α-quartz SiO2 (P3221), C on O's site, charge +2, C1 symmetry; HSE06 at r²SCAN's lattice (remark: further local modes may be missing); d(C–O) at the defect: 1.262 Å
Mo(110)-(2×1) with 0.5 ML of O in threefold hollow sites, C atom (bonded to O and W, and to 3 Mo of the surface) of intact adsorbed W(CO)6, coverage 0.89 per nm²; r²SCAN+rVV10 (remark: at best metastable, as a reacted form is lower); interatomic distance between bonded C and O atoms: 1.30 Å; interatomic distance between bonded C and W atoms: 2.24 Å; shortest C–Mo bond length to the surface: 2.04 Å; maximum C–Mo bond distance to the substrate: 2.48 Å; height above the topmost non-hydrogen atom of the adsorbate-free surface: 0.6 Å